First-principles data

Within DFT (PBEsol), Ba2SrAg12 (Fmmm) is found to have a volume of 23.3 Å³/atom.